Computed values

Within r2SCAN+U, CsUNb2O8 (space group P-3m1) is found to have a CBM effective mass of 1.90 m₀.

Within r²SCAN, SrEuSi2N4 (space group I-4) is found to have a CBM effective mass of 1.70 m₀.

Within r2SCAN+U, MnAlF5 (manganese aluminum fluoride) (space group Immm, #71) is found to have a CBM effective mass of 0.66 m₀.

Within r2SCAN+rVV10, Am2AtBr3 (space group P63mc) is found to have a CBM effective mass of 0.53 m₀.

Sr2(PO4)Cl (space group Pbcm) was studied in r²SCAN, where its CBM effective mass equals 0.51 m₀.

Na3Co5O10 (sodium cobalt oxide) (space group Cm, #8) was studied in r2SCAN+U, where its CBM effective mass equals 25.00 m₀.

CuMg2V2O8 (copper magnesium vanadium oxide) (space group P2_1/c, #14) was studied in r²SCAN, where its CBM effective mass equals 4.80 m₀.

Within r²SCAN, Ca3C3Se (space group P1, #1) is found to have a CBM effective mass of 0.70 m₀.

Within r²SCAN, Ta2FeNiSn2 (space group I-42d) is found to have a CBM effective mass of 0.87 m₀.

Within r²SCAN, siliceous ferrierite (SiO2) (space group Immm) is found to have a CBM effective mass of 0.65 m₀. Measurements on SiO2 (amorphous) find an electron mass of 0.5 m_e (film, tunnelling effective mass, thermally grown thin oxide, Fowler-Nordheim tunnelling).

Within r2SCAN+rVV10, Bi2AlSe4Br (space group C2/m, #12) is found to have a CBM effective mass of 0.31 m₀.

Within r2SCAN+rVV10, Ra2ZnSb2 (radium zinc antimonide) (space group Ibam, #72) is found to have a CBM effective mass of 0.56 m₀.

KCoO2 (space group P4/nmm) was studied in r2SCAN+U, where its CBM effective mass equals 4.30 m₀.

Tl5AuCl4 (thallium gold chloride) (space group I4/m, #87) was studied in r2SCAN+rVV10, where its CBM effective mass equals 0.17 m₀.

Zn(IO3)2·2H2O (space group P-1, #2) was studied in r2SCAN+rVV10, where its CBM effective mass equals 1.00 m₀.

K3La3USe8 (space group R-3m) was studied in r2SCAN+rVV10, where its CBM effective mass equals 21.00 m₀.

RbPbTbCl6 (rubidium lead terbium chloride) (space group P-31c, #163) was studied in r2SCAN+rVV10, where its CBM effective mass equals 3.10 m₀.

Within r2SCAN+rVV10, ordered RbNa0.5Li0.5Se (space group Ibam, #72) is found to have a CBM effective mass of 0.28 m₀.

Within r²SCAN, intermetallic ZrNiIrAl (space group F-43m, #216) is found to have a CBM effective mass of 0.77 m₀.

Within r²SCAN, TlY3O6 (thallium yttrium oxide) (space group R-3, #148) is found to have a CBM effective mass of 0.59 m₀.

Within r²SCAN, Ag3VO4 (silver vanadium oxide) (space group Pmn2_1, #31) is found to have a CBM effective mass of 1.10 m₀.

Within r2SCAN+rVV10, C20H24N2O10 (space group P-1, #2) is found to have a CBM effective mass of 2.30 m₀.

Within r²SCAN, CeMgTcN3 (space group P21/m) is found to have a CBM effective mass of 2.00 m₀.

Within r²SCAN, Cs3Cd2SnF9 (cesium cadmium tin fluoride) (space group P-3m1, #164) is found to have a CBM effective mass of 0.53 m₀.